{"compound": "Bi2ScSbTe6", "space_group": "Pm, No. 6", "system": "2D sheet, 1-layer", "method": "r²SCAN+rVV10", "remark": "doubtful", "electron affinity [eV]": 4.44}
{"compound": "CuSiAsS", "space_group": "R3m, No. 160", "system": "(11-20) surface, 9.4 Å thick film", "method": "HSE06", "electron affinity [eV]": 4.71}